Simulation summary

Within PBEsol on HSE06 geometries, a missing oxygen atom in rutile SnO2 (P42/mnm, No. 136) (charge +1, spin 1/2, about C2v symmetry, nucleus: Sn with 6 O at 2.05 to 2.08 Å, 3.78 Å from the atom with the most spin, mean of 2 alike) (remark: the isotropic part lacks core polarization) is found to have an isotropic ¹¹⁹Sn hyperfine coupling constant A_iso of -290 MHz and an anisotropic ¹¹⁹Sn hyperfine coupling constant b (A∥ = a + 2b) of 0.04 MHz.